Computed values

## zinc indium aluminum oxide (ZnInAlO₄) (space group Cmcm), p-type conduction
r²SCAN with spin–orbit coupling results
maximum S²σ/τ at 300 K for abs(S) ≥ 100 μV/K: 10 ×10¹⁰ W/(m K² s)

## PdSb₂S₄ (space group P2₁/c), conduction electrons
r²SCAN with spin–orbit coupling results
remark: The undoped crystal's own electrons and holes change the coefficient by 10 μV/K or more up to 10¹⁹ per cm³ at 900 K, and the second set's often at heavier doping and lower temperature too. Those values hang on the gap, and on giving electrons and holes the same relaxation time. r2SCAN usually makes a gap too narrow. HSE06 gives these bands a gap of 1.40 eV
(PF/τ)_max (300 K): 20 ×10¹⁰ W/(m K² s)
(PF/τ)_max (600 K): 47 ×10¹⁰ W/(m K² s)
(PF/τ)_max (900 K): 62 ×10¹⁰ W/(m K² s)

## Cu₂CdGeTeS₃ (space group Cm), conduction electrons
r²SCAN with spin–orbit coupling results
remark: The undoped crystal's own electrons and holes change the coefficient by 10 μV/K or more up to 10¹⁸ per cm³ at 600 K and up to 10¹⁹ at 900 K, and the second set's often at heavier doping and lower temperature too. Those values hang on the gap, and on giving electrons and holes the same relaxation time. r2SCAN usually makes a gap too narrow. HSE06 gives these bands a gap of 1.17 eV
(PF/τ)_max (300 K): 2.8 ×10¹⁰ W/(m K² s)
(PF/τ)_max (600 K): 10 ×10¹⁰ W/(m K² s)
(PF/τ)_max (900 K): 20 ×10¹⁰ W/(m K² s)

## copper tantalum oxide (CuTaO₃) (space group Pnma), p-type conduction
r²SCAN with spin–orbit coupling results
remark: The undoped crystal's own electrons and holes change the coefficient by 10 μV/K or more up to 10¹⁸ per cm³ at 600 K and up to 10²⁰ at 900 K, and the second set's often at heavier doping and lower temperature too. Those values, of which some even have their sign reversed, hang on the gap, and on giving electrons and holes the same relaxation time. r2SCAN usually makes a gap too narrow. HSE06 gives these bands a gap of 2.03 eV; The holes are so heavy that they may hop rather than move in bands, which the calculation assumes
(PF/τ)_max (300 K): 14 ×10¹⁰ W/(m K² s)
(PF/τ)_max (600 K): 15 ×10¹⁰ W/(m K² s)
(PF/τ)_max (900 K): 13 ×10¹⁰ W/(m K² s)